Computed values

Task: estimate the GGA-PBEsol result for the (001) surface of Ru5Si3 (Pbam).
Answer: surface energy 2.44 J m-2

Task: estimate the r²SCAN result for Ta48Ge16N (P1) (no spin).
Answer: volume per atom 17.1 Å^3/atom

Q: What does r²SCAN+rVV10 give for Nb₅S₂ (001) (I4/mmm, #139)?
A: The work function is 4.22 eV.

Task: estimate the r²SCAN result for In₂BiAs (I4̄2d, #122).
Answer: theoretical density 6.43 g/cm^3, E_hull (compound itself excluded from the hull) 22 meV/atom, E_coh 2.70 eV/atom and Fermi-level density of states 0.00 per eV per atom

Task: estimate the r²SCAN result for NiIr₇N₁₆ (P1, #1).
Answer: K_0 343 GPa

Task: estimate the r²SCAN result for Y₇Al₂₄CrO₄₈ (C2, #5).
Answer: K_0 170 GPa

Q: What does HSE give for LaSbS₃ (Pnma, #62)?
A: The calculated direct band gap is 1.70 eV and the calculated E_gap with SO coupling is 1.55 eV.

Task: estimate the r²SCAN+rVV10 result for Th2Co2Tl (Cmmm).
Answer: equilibrium crystal shape (ECS) elongation 1.06, flatness of the equilibrium crystal shape 1.193, area fraction of the dominant facet family in the Wulff shape 33 %, weighted surface energy of the Wulff shape 1.39 J m-2, formation energy of a 5-nanometer particle 0.029 eV/atom and equilibrium morphology sphericity 0.94